SrBPO5 (P3121), neutral O vacancy (next to 1 B and 1 P), 24-atom cell, from the pure elements by WC (remark: doubtful: it includes the strain energy of another functional's geometry) → E_form 4.83 eV
LiLuNiGe (F-43m), neutral Lu vacancy, 32-atom cell, from the pure elements by PET-OMAD-S (machine-learned potential) → E_form -0.47 eV
cubic YScAgIn (No. 216), neutral Ag-on-In antisite, supercell size: 32 atoms, reference: pure elements by PET-OMat-S (machine-learned potential) → E_form 0.46 eV
monoclinic ScCu9Al2 (No. 12), neutral Al-on-Cu antisite (7-fold site), supercell size: 36 atoms, reference: pure elements by r2SCAN → E_form -0.70 eV
tetragonal YSc2Zn (No. 99), neutral Sc monovacancy (13-fold site), supercell size: 32 atoms, reference: pure elements by r2SCAN → E_form 2.05 eV
tetragonal Pt2PdAu9 (No. 123), neutral Pt monovacancy, supercell size: 24 atoms, reference: pure elements by PET-OMat-S (machine-learned potential) → E_form 0.28 eV
Zr2TiTe6, neutral Ti-on-Zr antisite in a sheet, supercell size: 27 atoms, reference: pure elements by r2SCAN → E_form 0.76 eV
tetragonal TiTa5Pt2 (No. 115), neutral Ta monovacancy (next to 2 Ti), supercell size: 32 atoms, reference: pure elements by PBEsol → E_form 2.85 eV
orthorhombic BaSi6 (No. 63), neutral interstitial Si, 28-site supercell, μ_Si at the Si-rich limit by r2SCAN → E_form 2.45 eV
cubic HfRuRhIn (No. 216), neutral Rh-on-Hf antisite, supercell size: 32 atoms, reference: pure elements by SCAN (remark: doubtful: it includes the strain energy of another functional's geometry) → E_form 3.61 eV
orthorhombic Zr3GaO (No. 63), neutral Ga monovacancy, supercell size: 30 atoms, reference: pure elements by LDA (remark: doubtful: it includes the strain energy of another functional's geometry) → E_form 3.31 eV
tetragonal Hf4NiSi (No. 97), neutral Si monovacancy, supercell size: 24 atoms, reference: pure elements by r2SCAN → E_form 3.60 eV
rhombohedral Mg3InAlO6 (No. 160), neutral O monovacancy (site 6 of 6), supercell size: 33 atoms, reference: pure elements by HSE06 (remark: doubtful: it includes the strain energy of another functional's geometry) → E_form 4.94 eV
rhombohedral CoCu2Al4 (No. 166), neutral Co monovacancy, supercell size: 28 atoms, reference: pure elements by PBEsol → E_form 1.55 eV
johachidolite (CaAlB3O7), neutral O monovacancy (site 2 of 3), supercell size: 48 atoms, reference: pure elements by PBEsol → E_form 6.53 eV
TaNb4W5 (P4/mmm), neutral Nb-on-W antisite (site 2 of 3), 40-atom cell, from the pure elements by PBEsol → E_form 0.16 eV